DFT results

Crystal, experiment, Method, Remark, Result
tantalum carbide (100) [Fm-3m]/potassium hexachlorostannate (100) [Fm-3m] contact, -, r2SCAN+rVV10 with HSE06 band edges, this method failed a lab check: a barrier's change between two metals on one substrate, electron barrier 0.275 eV; hole barrier 3.42 eV
1L-MoSi2N4/CuZn (110), -, r2SCAN+rVV10, -, unrelaxed work of separation 0.348 J/m²; spacing 3.43 Å; work function of the contact 4.86 eV; change of vacuum level on adding the sheet -0.503 eV
TiGa3 (112) [I4/mmm]/beryllium sulfide (110) [F-43m] contact, -, r2SCAN+rVV10 with HSE06 band edges, this method failed a lab check: a barrier's change between two metals on one substrate, electron barrier 1.44 eV; hole barrier 2.64 eV
1L-HfS2/cobalt (10-10), -, r2SCAN+rVV10 with HSE06 band edges, "this method failed a lab check: a barrier's change between two contacts, against spectra", electron barrier 0.377 eV; hole barrier 1.68 eV
Fm-3m Au(111) on R-3c Al2O3(01-12), "Au on Al2O3 (amorphous): Schottky barrier for electrons = 4.1 eV (ALD film on (100) Si, not crystallized, internal photoemission)", r2SCAN+rVV10 with HSE06 band edges, this method failed a lab check: a barrier's change between two metals on one substrate, electron barrier 4.44 eV; hole barrier 3.75 eV
NbPd3 (001) [I4/mmm]/tungsten diselenide (0001) [P63/mmc] contact, -, r2SCAN+rVV10 with HSE06 band edges, this method failed a lab check: a barrier's change between two metals on one substrate, electron barrier 0.667 eV; hole barrier 0.749 eV
film of CaAg (010) [Cmcm] on magnesium metavanadate (001) [C2/m], -, r2SCAN+rVV10, this method failed a lab check: work of separation, work of separation 1.92 J/m²
ScPt3 (100) [Pm-3m]/Ca4P2O (001) [I4/mmm] contact, -, r2SCAN+rVV10 with HSE06 band edges, this method failed a lab check: a barrier's change between two metals on one substrate, electron barrier 0.475 eV; hole barrier 1.56 eV
strontium telluride (100) [Fm-3m]/platinum tetrafluoride (100) [Fdd2] heterojunction, -, r2SCAN+rVV10 with HSE06 band edges, -, valence offset (film less substrate) 1.78 eV; conduction offset (film less substrate) 0.675 eV
Fm-3m RbF(100) on Pm-3m PbTiO3(100), -, r2SCAN+rVV10, -, work of separation 1.64 J/m²; shortest distance across 2.09 Å; interface dipole -2.47 eV
dysprosium dihydride (111) [Fm-3m]/calcium hydride chloride (001) [P4/nmm] contact, -, r2SCAN+rVV10 with HSE06 band edges, this method failed a lab check: a barrier's change between two metals on one substrate; 4f levels left out, electron barrier 0.355 eV; hole barrier 4.57 eV
titanium trialuminide (001) [I4/mmm]/SnF3 (100) [Fm-3m] contact, -, r2SCAN+rVV10 with HSE06 band edges, this method failed a lab check: a barrier's change between two metals on one substrate, electron barrier 1.10 eV; hole barrier 2.87 eV
film of gold (100) [Fm-3m] on lutetium pyrosilicate (110) [C2/m], -, r2SCAN+rVV10, -, shortest distance across 2.37 Å; interface dipole 0.421 eV
bilayer with MoSTe on top of molybdenum disulfide, -, HSE06 with r2SCAN's spin-orbit shift, -, calculated lower sheet's gap 2.07 eV; calculated upper sheet's gap 1.49 eV
In0.1875Al0.6875Ga0.125As/gallium arsenide grown on GaAs(001), -, HSE06 with spin–orbit coupling, -, electron barrier from the first layer into the second -0.219 eV; hole barrier from the first layer into the second -0.320 eV; calculated first layer's gap 1.84 eV; calculated second layer's gap 1.30 eV
film of zinc metagermanate (0001) [R-3] on GST (0001) [P-3m1], -, r2SCAN+rVV10, -, work of separation 0.469 J/m²; shortest distance across 2.88 Å; interface dipole 0.695 eV